Simulation summary

r2SCAN run on CuSc5S4 in C2/m, no. 12 finished: perceptual lightness L* = 77, CIELAB red-green coordinate a* = 0.00, CIELAB b* = 26, C*_ab = 26
r2SCAN run on La2TiIr4Ge3 in P-4m2, no. 115 finished: perceptual lightness L* = 74, CIELAB red-green coordinate a* = -1, CIELAB b* = -2, C*_ab = 2
r2SCAN run on Ti2IrPdCu2Ga2 in P-4m2 finished: perceptual lightness L* = 75, CIELAB red-green coordinate a* = 3, CIELAB b* = 8, C*_ab = 8
r2SCAN run on Rh4Ga3Sn in I4/mmm finished: perceptual lightness L* = 75, CIELAB red-green coordinate a* = 1, CIELAB b* = 1, C*_ab = 1